Calculated properties

## BaF6KLa [P-6, #174]
DFT (r2SCAN) results
number of electrons in occupied 4f states per La atom: 0.2
VBM-referenced center of mass of the occupied La 4f partial DOS: -0.99 eV
number of electrons in occupied 2p states per F atom: 5.7
VBM-referenced center of mass of the occupied F 2p partial DOS: -0.86 eV

## SbAs [C2/m]
r2SCAN+rVV10 results
number of electrons in occupied 4p states per As atom: 3.3
occupied As 4p band center relative to the Fermi level: -3.57 eV

## Mg6ZnCoO8 [P4/mmm]
r2SCAN+U results
number of electrons in occupied 3d states per Zn atom: 9.9
VBM-referenced center of mass of the occupied Zn 3d partial DOS: -5.17 eV
number of electrons in occupied 3d states per Co atom: 7.2
VBM-referenced center of mass of the occupied Co 3d partial DOS: -2.69 eV
number of electrons in occupied 2p states per O atom: 5.5
VBM-referenced center of mass of the occupied O 2p partial DOS: -3.23 eV

## MnNiO6Y2 [C2/m, #12]
r2SCAN+U results
number of electrons in occupied 4d states per Y atom: 1.2
VBM-referenced center of mass of the occupied Y 4d partial DOS: -3.57 eV
number of electrons in occupied 3d states per Ni atom: 8.2
VBM-referenced center of mass of the occupied Ni 3d partial DOS: -3.01 eV
number of electrons in occupied 3d states per Mn atom: 4.8
VBM-referenced center of mass of the occupied Mn 3d partial DOS: -4.35 eV

## Sc2CoCuSn2 [P3m1]
DFT (r2SCAN) results
number of electrons in occupied 3d states per Sc atom: 1.9
occupied Sc 3d band center relative to the Fermi level: -1.83 eV
number of electrons in occupied 3d states per Co atom: 7.8
occupied Co 3d band center relative to the Fermi level: -2.01 eV
number of electrons in occupied 3d states per Cu atom: 9.7
occupied Cu 3d band center relative to the Fermi level: -3.29 eV

## HgIn8 [I4/mmm]
DFT (r2SCAN) results
number of electrons in occupied 5d states per Hg atom: 9.9
occupied Hg 5d band center relative to the Fermi level: -7.45 eV
number of electrons in occupied 5s states per In atom: 1.3
occupied In 5s band center relative to the Fermi level: -4.50 eV
number of electrons in occupied 5p states per In atom: 1.8
occupied In 5p band center relative to the Fermi level: -3.61 eV

## Sc2Zn3Ga4 [Cmce]
DFT (r2SCAN) results
number of electrons in occupied 4p states per Ga atom: 2.8
occupied Ga 4p band center relative to the Fermi level: -3.49 eV

## Sr6BiSe4 [Cmcm]
r2SCAN+rVV10 results
number of electrons in occupied 6s states per Bi atom: 1.8
occupied Bi 6s band center relative to the Fermi level: -10.70 eV
number of electrons in occupied 6p states per Bi atom: 4.9
occupied Bi 6p band center relative to the Fermi level: -2.16 eV
number of electrons in occupied 4p states per Se atom: 5.4
occupied Se 4p band center relative to the Fermi level: -3.99 eV

## C4H11ClSi [Pna21, #33]
r2SCAN+rVV10 results
number of electrons in occupied 3p states per Si atom: 1.9
number of electrons in occupied 2p states per C atom: 3.6
VBM-referenced center of mass of the occupied C 2p partial DOS: -3.09 eV
number of electrons in occupied 1s states per H atom: 0.7
VBM-referenced center of mass of the occupied H 1s partial DOS: -4.93 eV
number of electrons in occupied 3p states per Cl atom: 5.2

## F7Na3Pb [Cm, #8]
DFT (r2SCAN) results
number of electrons in occupied 6s states per Pb atom: 0.8
VBM-referenced center of mass of the occupied Pb 6s partial DOS: -5.90 eV
number of electrons in occupied 6p states per Pb atom: 0.7
VBM-referenced center of mass of the occupied Pb 6p partial DOS: -2.79 eV
number of electrons in occupied 2p states per F atom: 5.6
VBM-referenced center of mass of the occupied F 2p partial DOS: -1.25 eV

## C14H12F12I2N2 [P-1, #2]
r2SCAN+rVV10 results
number of electrons in occupied 2p states per C atom: 2.4
VBM-referenced center of mass of the occupied C 2p partial DOS: -5.08 eV
number of electrons in occupied 1s states per H atom: 0.7
VBM-referenced center of mass of the occupied H 1s partial DOS: -4.31 eV
number of electrons in occupied 2p states per N atom: 3.5
VBM-referenced center of mass of the occupied N 2p partial DOS: -2.51 eV

## F2O4Rb5Ru [Amm2, #38]
DFT (r2SCAN) results
number of electrons in occupied 4p states per Rb atom: 6.0
VBM-referenced center of mass of the occupied Rb 4p partial DOS: -12.18 eV
number of electrons in occupied 4d states per Ru atom: 5.7
VBM-referenced center of mass of the occupied Ru 4d partial DOS: -5.12 eV
number of electrons in occupied 2p states per O atom: 4.9
VBM-referenced center of mass of the occupied O 2p partial DOS: -4.39 eV

## La4Pd3Sn [Pmm2, #25]
DFT (r2SCAN) results
number of electrons in occupied 5d states per La atom: 2.0
occupied La 5d band center relative to the Fermi level: -2.02 eV
number of electrons in occupied 4f states per La atom: 0.2
occupied La 4f band center relative to the Fermi level: -1.89 eV
number of electrons in occupied 4d states per Pd atom: 9.2
occupied Pd 4d band center relative to the Fermi level: -3.30 eV

## ZrTi2In4 [I4/mmm]
DFT (r2SCAN) results
number of electrons in occupied 5p states per In atom: 2.3
occupied In 5p band center relative to the Fermi level: -3.10 eV

## Cu2Ga2HfNi2Ti [P-4m2, #115]
DFT (r2SCAN) results
number of electrons in occupied 5d states per Hf atom: 3.3
occupied Hf 5d band center relative to the Fermi level: -2.91 eV
number of electrons in occupied 3d states per Ti atom: 3.0
occupied Ti 3d band center relative to the Fermi level: -2.19 eV
number of electrons in occupied 3d states per Ni atom: 8.8
occupied Ni 3d band center relative to the Fermi level: -2.09 eV

## F10SbV [P-1, #2]
r2SCAN+rVV10 results
number of electrons in occupied 3d states per V atom: 2.6
VBM-referenced center of mass of the occupied V 3d partial DOS: -3.98 eV
number of electrons in occupied 5s states per Sb atom: 0.6
VBM-referenced center of mass of the occupied Sb 5s partial DOS: -6.79 eV
number of electrons in occupied 5p states per Sb atom: 0.8
VBM-referenced center of mass of the occupied Sb 5p partial DOS: -3.36 eV

## In6Si4Y11 [I4/mmm, #139]
DFT (r2SCAN) results
number of electrons in occupied 3p states per Si atom: 3.2
occupied Si 3p band center relative to the Fermi level: -1.90 eV

## PtRhSr2Zn6 [Fm-3m, #225]
DFT (r2SCAN) results
number of electrons in occupied 4d states per Rh atom: 8.9
occupied Rh 4d band center relative to the Fermi level: -2.74 eV
number of electrons in occupied 5d states per Pt atom: 9.4
occupied Pt 5d band center relative to the Fermi level: -3.75 eV
number of electrons in occupied 3d states per Zn atom: 10
occupied Zn 3d band center relative to the Fermi level: -7.22 eV

## MgIn4Sn3 [Immm]
DFT (r2SCAN) results
number of electrons in occupied 5p states per Sn atom: 2.4
occupied Sn 5p band center relative to the Fermi level: -2.89 eV

## CaS4Sn2 [Ama2, #40]
r2SCAN+rVV10 results
number of electrons in occupied 5s states per Sn atom: 1.5
VBM-referenced center of mass of the occupied Sn 5s partial DOS: -6.67 eV
number of electrons in occupied 5p states per Sn atom: 1.8
number of electrons in occupied 3p states per S atom: 4.8
VBM-referenced center of mass of the occupied S 3p partial DOS: -2.67 eV

## Mn4Pt15Zn [P4/mmm, #123]
DFT (r2SCAN) results
number of electrons in occupied 3d states per Mn atom: 5.5
occupied Mn 3d band center relative to the Fermi level: -2.86 eV
number of electrons in occupied 5d states per Pt atom: 9.0
occupied Pt 5d band center relative to the Fermi level: -3.45 eV
number of electrons in occupied 3d states per Zn atom: 10
occupied Zn 3d band center relative to the Fermi level: -7.15 eV

## ZrTi3Nb3 [P21/m]
DFT (r2SCAN) results
number of electrons in occupied 4d states per Zr atom: 3.1
occupied Zr 4d band center relative to the Fermi level: -1.58 eV
number of electrons in occupied 3d states per Ti atom: 2.8
occupied Ti 3d band center relative to the Fermi level: -1.20 eV
number of electrons in occupied 4d states per Nb atom: 4.5
occupied Nb 4d band center relative to the Fermi level: -1.51 eV

## Br8K2PbU [P2/m, #10]
r2SCAN+U results
number of electrons in occupied 5f states per U atom: 2.8
VBM-referenced center of mass of the occupied U 5f partial DOS: -1.06 eV
number of electrons in occupied 4p states per Br atom: 5.4
VBM-referenced center of mass of the occupied Br 4p partial DOS: -1.74 eV

## C14H12CoF2O6 [P21/c, #14]
r2SCAN+rVV10 results
number of electrons in occupied 3d states per Co atom: 7.2
VBM-referenced center of mass of the occupied Co 3d partial DOS: -1.86 eV
number of electrons in occupied 1s states per H atom: 0.6
VBM-referenced center of mass of the occupied H 1s partial DOS: -7.25 eV
number of electrons in occupied 2p states per C atom: 2.6
VBM-referenced center of mass of the occupied C 2p partial DOS: -5.80 eV